crystal & symmetry & case & method & theoretical band gap E$_{g}$ [eV] \\
\hline
Ca$_{3}$SbH(BH$_{4}$)$_{2}$ & Pmn2$_{1}$ & spin polarisation off & r²SCAN & 2.12 \\